Computed values

Y2TiWO8 (I-4) | G0W0 with the Bethe-Salpeter equation (from r2SCAN) (remark: estimated for the indirect exciton, with the direct one at 4.29 eV) | theoretical optical gap E_opt from G_0W_0 plus the Bethe-Salpeter equation 4.16 eV
Co2GaAl (P4/mmm), (110) face | r2SCAN | electron work function 4.92 eV
CrMnSi2 (P21), (10-1) surface | r2SCAN | electron work function 4.92 eV
Sr2IrO5 (Pna2_1), (010) face | r2SCAN+rVV10 | specific surface energy 1.20 J/m²